DFT results

| Compound | Symmetry | Functional | Result |
|---|---|---|---|
| La4 Sb3 | No. 220 | r2SCAN+rVV10 | ρ 6.75 g/cc; energy relative to competing phases -1 meV atom⁻¹; cohesion energy 4.93 eV per atom; density of states at the Fermi energy 1.14 per eV per atom |
| Gd8 O19 Si4 | No. 4 | r²SCAN | ρ 6.74 g/cc; energy relative to competing phases 23 meV atom⁻¹; cohesion energy 6.88 eV per atom |